{"formula": "CrSeBr", "sg": "P42/mmc", "xc": "HSE", "computed band gap [eV]": 0.85}
{"formula": "rhombohedral LiHF2", "sg": "R-3m", "observed": "density = 2.22 g/cm³", "xc": "r²SCAN", "density [g/cm³]": 2.30, "energy above competing phases [meV/atom]": -34, "cohesive energy [eV/atom]": 3.88}
{"formula": "orthorhombic potassium tin sulfide K2SnS3", "sg": "Cmc21", "xc": "r2SCAN+rVV10", "lowest optical vibration at Γ [cm⁻¹]": 50, "highest vibration at Γ, with the longitudinal shift [cm⁻¹]": 395}
{"formula": "orthorhombic cesium lead iodide CsPbI3", "sg": "Cmcm", "xc": "an optimally tuned hybrid with spin-orbit coupling", "computed band gap [eV]": 2.85}
{"formula": "orthorhombic GaSbO4", "sg": "Pnc2", "xc": "r²SCAN", "formation energy [eV per atom]": -1.77}
{"formula": "orthorhombic Ca-Pd-Ag compound CaPdAg", "sg": "Pnma", "xc": "r2SCAN, from the optical spectrum", "plasma energy of the free electrons [eV]": 4.03}
{"formula": "cubic gadolinium iron hydride GdFe2H6", "sg": "F-43m", "xc": "HSE", "net magnetic moment [μB per atom]": 0.44}
{"formula": "orthorhombic cesium nickel sulfide Cs2Ni3S4", "sg": "Fddd", "case": "temperature: 600, bands: hse06, doping: 21", "xc": "r2SCAN's bands fitted to HSE06's (with spin-orbit coupling)", "band gap of the bands used, in HSE06 with spin-orbit coupling, negative for an overlap [eV]": 2.44}